First-principles data

WSTe, neutral Te-on-W antisite (12-fold site) in a sheet, 36-atom cell; HSE06; E_vac − E_CBM 4.49 eV
monoclinic Zn6S3Se2Te (space group Cm, monoclinic), point defect Cl_S (site 2 of 3), substituted fraction x = 1/9; PBEsol; substitutional energy 1.46 eV
Ti6AuAs2 (space group P31m), neutral Ti vacancy (11-fold site), 27-atom cell; PBEsol (remark: doubtful: a label or description may not fit the structure that was computed); near-Fermi-level density of states (DOS, window half-width ≈ 0.4 eV) 0.900 states/eV per atom
tetragonal MnFe2Pt (space group I4/mmm, tetragonal), point defect Cu_Fe, substituted fraction x = 1/18; r2SCAN (remark: not the ground state); near-Fermi-level density of states (DOS, window half-width ≈ 0.4 eV) 0.681 states/eV per atom; spin polarization ratio near the Fermi energy -48.60 %; net spin magnetic moment per cell 86.98 Bohr magnetons; highest spin magnetic moment among all atomic sites 3.797 Bohr magnetons
cubic CrFeSi (space group F-43m, cubic), (110) face, 5.6 Å thick film; r2SCAN (remark: doubtful); highest spin magnetic moment among all atomic sites 3.026 Bohr magnetons
trigonal InSiTe3 (space group P-31m, trigonal), point defect Bi_Si, substituted fraction x = 1/6; LDA; calculated energy of the lowest unoccupied state relative to the highest occupied state 0.000 eV
cubic TiPd7 (space group Fm-3m, cubic); r2SCAN; near-Fermi-level density of states (DOS, window half-width ≈ 0.4 eV) 0.981 states/eV per atom
cubic Mg2Rh6C (space group Fm-3m, cubic), point defect P_C, substituted fraction x = 1/4; AM05 (remark: doubtful: it includes the strain energy of another functional's geometry); substitutional energy -0.96 eV
tetragonal CaLa4Ag5 (space group P4/mmm, tetragonal), (110) face, 10.5 Å thick film; HSE06 (remark: doubtful: it includes the strain energy of another functional's geometry); surface energy σ 0.75 J/m^2
KNaC2 (space group Pnma); HSE06 (remark: doubtful); electron effective mass m* 1.28 m₀
monoclinic ordered Mg0.25Zn0.75O (space group Pm, monoclinic), point defect N_O (site 4 of 4), 25% N doping; PBEsol; cell length a 5.257 Å; unit-cell edge length b 3.200 Å; c lattice constant 5.646 Å; ⟨dNN⟩ (dopant site, 4-fold coordination) 1.977 Å; ΔV/V (per-atom volumes) 0.108 %
tetragonal MnFe2Ni2 (space group P4/mmm, tetragonal); HSE06; calculated bandgap energy 0.00 eV
NbTi5C6 (space group C2/m); r2SCAN; formation energy per atom -1.01 eV per atom
rhombohedral BaNiGe2 (space group R-3m, rhombohedral); HSE06; calculated bandgap energy 0.00 eV
cubic Hf2MoPt (space group Fm-3m, cubic); r2SCAN; near-Fermi-level density of states (DOS, window half-width ≈ 0.4 eV) 0.364 states/eV per atom
orthorhombic TiRuSi (space group Pnma, orthorhombic), (100) face, 12.1 Å thick film; PBEsol; electron work function 4.69 eV
WMoSeTe3, point defect S_Te (site 1 of 3) in a sheet, substituted fraction x = 1/18; r2SCAN; substitutional energy -1.18 eV
orthorhombic BeSiN2, point defect Re_Si, substituted fraction x = 1/8; HSE06; cell length a 5.050 Å; unit-cell edge length b 5.782 Å; c lattice constant 4.657 Å; ⟨dNN⟩ (dopant site, 4-fold coordination) 1.955 Å; ΔV/V (per-atom volumes) 2.632 %
orthorhombic Ga3PAsSb (space group Pmn21, orthorhombic), point defect Sn_Ga (next to 1 As, 2 P and 1 Sb), substituted fraction x = 1/12; MS-PBEl (remark: doubtful: it includes the strain energy of another functional's geometry); substitutional energy 1.21 eV
tetragonal AgIn4 (space group I4/mmm, tetragonal); LDA (remark: doubtful); near-Fermi-level density of states (DOS, window half-width ≈ 0.2 eV) 0.386 states/eV per atom
orthorhombic Pb3CdS4 (space group Imm2, orthorhombic), (100) face, 4.1 Å thick film; r2SCAN+rVV10; ionisation energy 5.17 eV
orthorhombic ZrPdSb (space group Pnma, orthorhombic), (001) face, 7.9 Å thick film; r2SCAN; surface energy σ 1.53 J/m^2
MgCdGe2P4 (space group I-4), Ag substituting for Cd, 1 in 5; r2SCAN+rVV10 (remark: doubtful: the moment doesn't fit the electron count, so bands are partly filled on this k-mesh); net spin magnetic moment per cell 0.750 Bohr magnetons; highest spin magnetic moment among all atomic sites 0.099 Bohr magnetons
Co2ZnSi, (110)-oriented film, slab thickness of about 11 Å, indexed in the ordered cell, Co atoms nearest the surface replaced with Fe; HSE06; net magnetization 0.66 μB/atom
cubic RuPtZnAl (space group F-43m, cubic), point defect Zn_Ru (q = 0), 32-atom simulation cell; rev-vdW-DF2; near-Fermi-level density of states (DOS, window half-width ≈ 0.4 eV) 0.259 states/eV per atom
Pd4Te (space group P-421c); MACE-MPA-0 (machine-learned potential); formation energy per atom -0.18 eV per atom
tetragonal MgCdSi2P4 (space group I-4, tetragonal), point defect Ga_Cd, substituted fraction x = 1/4; r2SCAN; calculated largest gap near EF 1.401 eV; calculated energy of the lowest unoccupied state relative to the highest occupied state 0.000 eV
orthorhombic K2CdSn (space group Cmcm, orthorhombic), point defect Sn_i (q = 0), 32-atom simulation cell; HSE06 (remark: doubtful); calculated largest gap near EF 0.376 eV; calculated energy of the lowest unoccupied state relative to the highest occupied state 0.376 eV
CuInSn2 (space group P4/mmm), (110) surface, 4.5 Å film; HSE06 (remark: doubtful: it includes the strain energy of another functional's geometry); surface energy σ 0.45 J/m^2
hexagonal Mg2Ga (space group P63/mmc, hexagonal), point defect Li_Mg, substituted fraction x = 1/36; r2SCAN+D3(BJ)-ATM; near-Fermi-level density of states (DOS, window half-width ≈ 0.4 eV) 0.377 states/eV per atom
hexagonal Na3Sr3As2Sb (space group P-62m, hexagonal); DD-RSH-CAM; calculated bandgap energy 1.41 eV
V2Ru2Ga (space group Cmcm), (110) surface, 5.9 Å film; PBEsol; surface energy σ 2.93 J/m^2